| crystal | space group | system | theory | remark | result |
|---|---|---|---|---|---|
| Sr2CaSnTe4 | P2/m | neutral Sr vacancy (site 2 of 2), 32-atom cell, from the pure elements | LDA | doubtful: it includes the strain energy of another functional's geometry | formation enthalpy 5.65 eV |
| CaLa5 | P4/mmm | (110) surface, 5.1 Å film | HSEsol | - | N(E) within ~0.2 eV of E_F 1.168 states/eV per atom |
| Rh5Ge3 | - | film, in (100) orientation,, approximately 14 Å thick | optPBE-vdW | - | work function 4.69 eV |
| ordered ZrSb0.5P0.5 | No. 194 | (11-20) surface plane, thickness t = 7.6 Å | r²SCAN | - | specific surface energy 1.58 J m⁻² |
| HfWN | No. 156 | neutral vacant Hf site, supercell of 27 atoms | r²SCAN | - | avg. 1NN radial relaxation around the defect (+ outward, − inward) -0.013 Å; largest host-atom relaxation distance 0.066 Å |
| MAX-phase Mo2GaC | - | - | r²SCAN | - | N(E) within ~0.4 eV of E_F 0.555 states/eV per atom |
| AuCu2In4 | No. 12 | (100) surface plane, thickness t = 10.7 Å | HISS | - | work function 4.28 eV |
| Mg2Zn2Se3Te | Cm | - | MS1 | doubtful: it includes the strain energy of another functional's geometry | enthalpy of formation -0.92 eV atom⁻¹ |
| Nb5Pd4Au | No. 123 | (110) surface plane, thickness t = 7.9 Å | LDA | - | work function 4.23 eV |
| Pt5Zn | No. 123 | - | HISS | - | N(E) within ~0.4 eV of E_F 0.720 states/eV per atom |
| Y3Si2 | No. 127 | neutral vacant Y site (6-fold site), 30-atom simulation cell, Y-rich chemical potentials | r2SCAN+rVV10 | - | formation enthalpy 2.99 eV |
| SrScP | P4/nmm | (100) surface, 10.4 Å film | HSE03 | doubtful: it includes the strain energy of another functional's geometry | specific surface energy 0.78 J m⁻² |
| Pb3CdS4 | Imm2 | - | HSE | - | calculated E_gap 1.66 eV |
| Si7C5Ge2 | No. 44 | Sn dopant on a Ge site, 1 in every 4 substituted | PET-MAD-S 1.6 (machine-learned potential) | - | substitutional energy 1.24 eV |
| Ta10Nb2Ru3 | No. 8 | - | r2SCAN+D3(BJ) | doubtful: it includes the strain energy of another functional's geometry | enthalpy of formation -0.24 eV atom⁻¹ |
| Zr5Sb3Se | No. 193 | neutral vacant Zr site (5-fold site), 36 atoms per supercell, pure elements as reference | OFR2 | doubtful: it includes the strain energy of another functional's geometry | formation enthalpy 1.12 eV |